First-principles data

[rev-vdW-DF2] CCHCHC* on N-precovered Ir(111), 3.9 N nm⁻², cell cross-section 1.03 nm^2: shortest bond from adsorbate C to surface Ir = 2.00 Å, longest C-C bond length within the adsorbate = 1.48 Å, C-H bond length within the adsorbate = 1.09 Å